## LiHfZrRh$_{2}$CuSn$_{2}$ (space group R3m), temperature: 300
r2SCAN+rVV10 results
phonon thermal conductivity along the c axis at 300 K from r2SCAN Boltzmann transport calculations: 2.17 W m-1 K-1

## Mo$_{4}$SiO$_{8}$ (space group F$\bar{4}$3m)
r2SCANh results
theoretical band gap E$_{g}$: 1.84 eV

## SbAsTe$_{2}$S (11$\bar{2}$0) surface (space group R3m)
r2SCAN+rVV10 results
surface energy: 0.44 J m⁻²

## ordered RbBr$_{0.5}$Cl$_{2.5}$ (11$\bar{2}$3) surface (space group R$\bar{3}$m)
r2SCAN+rVV10 results
surface energy: 0.27 J m⁻²

## In2Al3As5 (space group Cmc21)
r2SCANh results
remark: without LO-TO splitting
maximum zone-center phonon frequency (no LO-TO splitting): 358 1/cm

## ordered Na$_{0.5}$Li$_{0.5}$MoOBrF$_{4}$ (space group P$\bar{1}$)
rev-vdW-DF2 results
magnetic moment: 0.00 μB per atom

## SrZnO$_{2}$ (space group Pnma)
r²SCAN results
theoretical density: 5.59 g/cc
E$_{hull}$ (compound itself excluded from the hull): -13 meV per atom
atomisation energy per atom: 4.56 eV per atom

## ZnAl2SiN4 (space group P-42m)
r²SCAN results
theoretical band gap E$_{g}$: 3.51 eV

## Hf$_{3}$P$_{4}$ (space group I$\bar{4}$3d)
r²SCAN results
formation energy from the elements: -1.10 eV per atom

## ZrTaN3 (space group R-3)
HSE06+D3 results
theoretical minimum direct band gap: 2.76 eV
theoretical density: 8.84 g/cc

## CClF3 (space group R3m)
r2SCAN+rVV10 results
formation energy from the elements: -1.58 eV per atom

## BaCa$_{2}$Cd$_{6}$P$_{6}$ (space group P$\bar{3}$1m)
r²SCAN results
formation energy from the elements: -0.71 eV per atom

## Ni$_{2}$Be$_{2}$P (space group P3m1)
r²SCAN results
atomic volume: 10.2 Å³ per atom

## SmNiP (space group P6$_{3}$/mmc)
r²SCAN results
formation energy from the elements: -1.31 eV per atom

## Ca$_{2}$Ni$_{9}$Ga$_{8}$ (space group R$\bar{3}$m)
r²SCAN results
intrinsic (phonon-limited) resistivity along the easy transport direction at 300 K: 7.82 micro-ohm cm
resistivity anisotropy ρ$_{max}$/ρ$_{min}$: 5.50
phonon-limited resistivity at 77 K from the Ziman formula (r2SCAN): 2.79 micro-ohm cm
phonon-limited temperature coefficient of resistivity α (r2SCAN, 300 K): 0.360 % per K
Drude momentum relaxation time at T = 300 K calculated with r²SCAN: 17.2 fs
plasma energy ħω_p (r2SCAN): 4.07 eV

## ZnAl$_{4}$As$_{4}$S (space group R3m)
TASK results
theoretical TASK band gap indirectness (E$_{dir}$ − E$_{g}$): 0.31 eV